Calculated properties

## Ni6AgSb (P-6m2)
PBEsol results
elastic constant C<sub>13</sub>: 135.2 GPa
elastic constant C<sub>33</sub>: 321.2 GPa
elastic constant C<sub>44</sub>: 55.01 GPa
largest atomic spin magnetic moment: 0.163 μB
ν<sub>H</sub>: 0.354
polycrystalline P-wave velocity: 5.238 km s⁻¹

## Ag<sub>2</sub>UO<sub>4</sub> (I4/mmm, No. 139)
PBEsol results
elastic constant C<sub>13</sub>: 71.08 GPa
elastic constant C<sub>33</sub>: 214.7 GPa
elastic constant C<sub>44</sub>: 10.02 GPa
ν<sub>H</sub>: 0.393

## Ga<sub>2</sub>SiSe (I-42d, No. 122)
LDA results
elastic constant C<sub>13</sub>: 50.56 GPa
elastic constant C<sub>33</sub>: 102.9 GPa
elastic constant C<sub>44</sub>: 44.79 GPa
ν<sub>H</sub>: 0.278
polycrystalline P-wave velocity: 5.044 km s⁻¹
transverse sound velocity v<sub>t</sub> of the polycrystalline aggregate: 2.797 km s⁻¹

## ScZrIn (I4mm)
PBEsol results
elastic constant C<sub>13</sub>: 79.49 GPa
elastic constant C<sub>33</sub>: 98.89 GPa
elastic constant C<sub>44</sub>: 87.09 GPa
unscreened plasma energy averaged over polarisation directions: 3.745 eV
in-plane Drude plasma frequency: 4.261 eV
ħω_p,c: 2.401 eV

## NiRh2 (I4/mmm)
HSE06 results
elastic constant C<sub>13</sub>: 205.8 GPa
elastic constant C<sub>33</sub>: 353.5 GPa
elastic constant C<sub>44</sub>: 185.6 GPa
ν<sub>H</sub>: 0.273
polycrystalline P-wave velocity: 6.207 km s⁻¹
transverse sound velocity v<sub>t</sub> of the polycrystalline aggregate: 3.467 km s⁻¹

## B<sub>4</sub>P<sub>2</sub>AsSb (P-4m2, No. 115)
GFN1-xTB (tight binding) results
elastic constant C<sub>13</sub>: 87.10 GPa
elastic constant C<sub>33</sub>: 265.4 GPa
elastic constant C<sub>44</sub>: 130.8 GPa
ν<sub>H</sub>: 0.192
empirically predicted hardness H<sub>V</sub>: 17.27 GPa
polycrystalline P-wave velocity: 7.990 km s⁻¹

## MgCo5 (P-62m)
PBEsol results
elastic constant C<sub>13</sub>: 122.3 GPa
elastic constant C<sub>33</sub>: 345.2 GPa
elastic constant C<sub>44</sub>: 73.31 GPa
largest atomic spin magnetic moment: 1.536 μB
ν<sub>H</sub>: 0.312
polycrystalline P-wave velocity: 5.504 km s⁻¹

## CeZrPd2Sb2 (P-3m1)
PBEsol results
remark: not the ground state
elastic constant C<sub>13</sub>: 69.62 GPa
elastic constant C<sub>33</sub>: 112.0 GPa
elastic constant C<sub>44</sub>: 41.10 GPa
largest atomic spin magnetic moment: 0.559 μB
ν<sub>H</sub>: 0.320
polycrystalline P-wave velocity: 4.176 km s⁻¹

## Fe<sub>2</sub>Ni<sub>3</sub>Ag (P4/mmm, No. 123)
PBEsol results
elastic constant C<sub>13</sub>: 156.8 GPa
elastic constant C<sub>33</sub>: 253.7 GPa
elastic constant C<sub>44</sub>: 102.8 GPa
largest atomic spin magnetic moment: 2.619 μB
ν<sub>H</sub>: 0.324
polycrystalline P-wave velocity: 5.600 km s⁻¹

## BaCoPtP2 (I-4m2)
HSE06 results
elastic constant C<sub>13</sub>: 50.79 GPa
elastic constant C<sub>33</sub>: 98.51 GPa
elastic constant C<sub>44</sub>: 42.04 GPa
largest atomic spin magnetic moment: 1.967 μB
ν<sub>H</sub>: 0.245
polycrystalline P-wave velocity: 4.155 km s⁻¹

## Co<sub>4</sub>Rh (I4/m, No. 87)
PBEsol results
elastic constant C<sub>13</sub>: 192.6 GPa
elastic constant C<sub>33</sub>: 313.5 GPa
elastic constant C<sub>44</sub>: 152.6 GPa
largest atomic spin magnetic moment: 1.758 μB
ν<sub>H</sub>: 0.303
polycrystalline P-wave velocity: 6.130 km s⁻¹

## YAgSe<sub>2</sub> (P-3m1, No. 164)
PBEsol results
elastic constant C<sub>13</sub>: 46.06 GPa
elastic constant C<sub>33</sub>: 118.1 GPa
elastic constant C<sub>44</sub>: 14.65 GPa
ν<sub>H</sub>: 0.352
polycrystalline P-wave velocity: 3.897 km s⁻¹
transverse sound velocity v<sub>t</sub> of the polycrystalline aggregate: 1.861 km s⁻¹

## AuF (I4<sub>1</sub>/amd, No. 141)
PBEsol results
elastic constant C<sub>13</sub>: 23.95 GPa
elastic constant C<sub>33</sub>: 43.08 GPa
elastic constant C<sub>44</sub>: 11.28 GPa
ν<sub>H</sub>: 0.359
polycrystalline P-wave velocity: 1.957 km s⁻¹
transverse sound velocity v<sub>t</sub> of the polycrystalline aggregate: 0.919 km s⁻¹

## RbScPH (P6<sub>3</sub>mc, No. 186)
PBEsol results
elastic constant C<sub>13</sub>: 20.80 GPa
elastic constant C<sub>33</sub>: 40.92 GPa
elastic constant C<sub>44</sub>: 15.19 GPa
ν<sub>H</sub>: 0.324
polycrystalline P-wave velocity: 4.236 km s⁻¹
transverse sound velocity v<sub>t</sub> of the polycrystalline aggregate: 2.160 km s⁻¹

## Sn<sub>2</sub>HfO<sub>4</sub> (P4<sub>2</sub>/mbc, No. 135)
PBEsol results
elastic constant C<sub>13</sub>: 30.56 GPa
elastic constant C<sub>33</sub>: 169.1 GPa
elastic constant C<sub>44</sub>: 21.21 GPa
ν<sub>H</sub>: 0.381

## Sr<sub>3</sub>STe<sub>2</sub> (I4/mmm, No. 139)
PBEsol results
elastic constant C<sub>13</sub>: 12.30 GPa
elastic constant C<sub>33</sub>: 95.90 GPa
elastic constant C<sub>44</sub>: 17.23 GPa
ν<sub>H</sub>: 0.240
polycrystalline P-wave velocity: 3.948 km s⁻¹
transverse sound velocity v<sub>t</sub> of the polycrystalline aggregate: 2.310 km s⁻¹